DFT results

ordered ZnSe0.5S0.5 (space group R3m, No. 160), mobile holes (h⁺) | r2SCAN with spin–orbit coupling | max. power factor/τ (T = 300 K): 6.6 ×10¹⁰ W/(m K² s) | max. power factor/τ (T = 600 K): 22 ×10¹⁰ W/(m K² s) | max. power factor/τ (T = 900 K): 45 ×10¹⁰ W/(m K² s)
Nd2HfS5 (space group Pnma, No. 62), at 600 K | r²SCAN | median free path ℓ of the phonons that carry heat: 18 nm | κ-weighted median phonon speed: 2.4 km s⁻¹ | median relaxation time of heat-carrying phonons: 6.8 ps